Calculated properties

r²SCAN run on monoclinic AlCa2SrN3 in P21/c finished: ε∞ (r2SCAN) = 5.38
r2SCAN, intrinsic part, bands filled at 300 K run on orthorhombic Au3Ag2Mg in Cmmm finished: σSH (r2SCAN, spin ∥ spin current) = 99 ħ/e S/cm, spin Hall conductivity σSH from the r2SCAN meta-GGA = 206 ħ/e S/cm
DD-r2SCANH with spin-orbit coupling run on Cd2P2O7 in P-1 finished: calculated band-gap energy = 6.65 eV
r2SCAN with independent particles and r2SCANh's gap run on orthorhombic InCuTeS in I212121, gap: own, wavelength: 589, thickness: 500 finished: polarization anisotropy of the absorption onset = 0.04 eV, optical absorption coefficient α at 589 nm = 10.47 per μm, maximum theoretical power conversion efficiency (PCE) of a solar absorber layer 500 nm thick = 26.5 %, ε∞ (IPA) = 9.28
r²SCAN run on cubic ZnRh in Pm-3m finished: ΔEf = -0.44 eV atom⁻¹
HSE06 run on orthorhombic strontium zincate in Pnma finished: HSE06 birefringence at 193 nm = 0.160, refractive index n at 193 nm from the HSE06 band structure = 2.17
r²SCAN run on hexagonal GaFe3Ge2 in P6/mmm finished: incompressibility = 128 GPa
r²SCAN run on (001)-oriented orthorhombic WErC2 surface in Pnma finished: E_vac − EF = 4.57 eV
GGA-PBEsol run on Nb5Ga3 in I4/mcm, (211) surface finished: E_vac − EF = 3.80 eV
r2SCAN+U, with HSE06's ε∞ run on melilite-type V2CoK2O7 finished: max. k_t² = 0.0 %, g33,max = 15.7 mV m/N, maximum piezoelectric energy-harvesting FOM (e31,f)²/(ε_0ε_r) = 0.1 GPa, maximum thickness-shear electromechanical coupling coefficient k² = 0.4 %
Eliashberg theory (on r2SCAN's linear response, with PBEsol's spin-orbit correction) run on orthorhombic CoW2B2 in Immm finished: electronic heat capacity coefficient calculated with r2SCAN, after any correction for spin-orbit interaction = 8.19 mJ/(mol K²), Tc (anisotropic Eliashberg, r2SCAN, any SOC correction included) = 0.3 K, electron-phonon coupling constant λ = 0.34, Tc (iso. Eliashberg, r2SCAN, incl. any SOC correction) = 0.1 K, defect-free London length λL calculated with r2SCAN, including the spin-orbit correction if any = 55 nm, coherence length ξ of the defect-free superconductor from r2SCAN, with any correction for spin-orbit interaction = 2957 nm
r²SCAN run on orthorhombic Ag2SiSe3 in Cmc21 finished: net magnetic moment μ = 0.00 μ_B/atom
r2SCAN+rVV10 run on AuSn3Se2 in I4/mmm finished: net magnetic moment μ = 0.00 μ_B/atom
r²SCAN run on hexagonal barium monoaluminate in P63 finished: incompressibility = 92 GPa
HSE06 run on Hf7ZrO16 in P1 finished: calculated band-gap energy = 5.91 eV
r2SCAN+U run on Y2V2O7 in P-1 finished: largest site-resolved magnetic moment = 1.29 μ_B, magnetisation μ0M = 0.15 T, magnetic energy difference ΔE = E_other − EFM (lowest-energy other order) = 1 meV per magnetic atom
r2SCAN, for the best-conducting or the mean polarisation run on orthorhombic Al2NiY in Cmcm (remark: above a zero of ε1 at 1.04 eV that is too damped to count) finished: lowest plasmon energy (best-conducting or mean polarization) = 14.74 eV
an index that was given by hand run on rhombohedral Al3MnTa2 in R-3m, gap: HSE06, wavelength: 248, period: 100, width: 30, height: 150 (remark: with an index that was given by hand) finished: wire-grid polarizer extinction ratio at 248 nm = 26.9 dB, wire-grid polarizer transmittance at 248 nm = 50 %, n (film, λ = 248 nm) = 1.69, film k at 248 nm = 2.71
r²SCAN run on (0001)-oriented hexagonal AuYS2 surface in P63/mmc finished: surface energy γ = 0.53 J m⁻²
HSE06 run on orthorhombic GaZnON in Pca21 finished: calculated band-gap energy = 2.65 eV
r²SCAN run on (20-25)-oriented rhombohedral FeZnLa2O6 surface in R-3 finished: surface energy γ = 1.04 J m⁻²
r2SCANh run on monoclinic Ga2Mg2SrN4 in Cm finished: ΔEf = -0.83 eV atom⁻¹
r2SCAN+rVV10 run on tetragonal In2CuLiTe4 in I-4 finished: highest principal lattice thermal conductivity (LTC) at 300 K from an r2SCAN phonon BTE calculation = 5.46 W/mK
the Boltzmann equation for a metal (on r2SCAN's electron-phonon coupling, with PBEsol's spin-orbit correction) run on La4SnSe3 in I4/mmm finished: electron MFP at 300 K (r²SCAN, incl. SOC correction if any) = 8.0 nm, phonon-limited electrical resistivity at 300 K = 29.51 μΩ cm, line resistivity at 8 nm linewidth and 300 K (square cross-section, r2SCAN with any spin-orbit coupling correction) = 51.9 μΩ cm, r2SCAN Drude scattering time τ of electrons at 300 K, including any SOC correction = 13.0 fs, maximum-to-minimum directional resistivity ratio from r2SCAN with any spin-orbit coupling correction = 1.02, electrical resistivity due to phonon scattering at 300 K in the direction of highest conductivity (r²SCAN plus any spin-orbit coupling correction) = 29.34 μΩ cm
r²SCAN run on CsHg2 in Imma, no spin finished: V/N = 38.3 A^3/atom
r²SCAN run on (114)-oriented tetragonal lithium calcium orthosilicate surface in I-42m finished: surface energy γ = 1.30 J m⁻²
r²SCAN run on orthorhombic caesium ruthenate in Pnma finished: ρ = 4.51 g/cc, energy above the lowest-energy combination of other phases = -60 meV atom⁻¹, cohesive energy per atom = 4.22 eV atom⁻¹
r2SCAN+U run on (100)-oriented monoclinic lithium gadolinium double molybdate surface in P2/c (remark: perhaps lowered by a distortion) finished: surface energy γ = 0.54 J m⁻²
r²SCAN run on trigonal TiZr3N4 in P-3m1 finished: ρ = 6.87 g/cc, cohesive energy per atom = 7.01 eV atom⁻¹, density of states at the Fermi level = 0.199 per eV per atom
HSE06 run on MgCdSi2As4 in I-4 finished: a-axis lattice thermal conductivity at 300 K (BTE, HSE06) = 10.89 W/mK, b-axis lattice thermal conductivity at 300 K (HSE06, phonon BTE) = 10.89 W/mK, phonon thermal conductivity along c at 300 K from Boltzmann transport calculations with the HSE06 hybrid functional = 9.68 W/mK, Λ at κ_cum/κL = 0.5 (HSE06 phonon BTE, 300 K) = 278.0 nm, mean lattice contribution to the thermal conductivity at 300 K with all elements monoisotopic (Boltzmann equation, HSE06) = 10.67 W/mK, four-phonon scattering rate normalized to the total rate for heat-carrying phonons at 300 K (BTE at the HSE06 level) = 11.0 %
HSE06 run on hexagonal TaLiO2 in P63/mmc finished: calculated min. direct gap = 2.71 eV, calculated energy gap including spin-orbit interaction = 2.47 eV
r²SCAN run on tetragonal Ga2Zr2Mg in P4/mbm finished: net magnetic moment μ = 0.00 μ_B/atom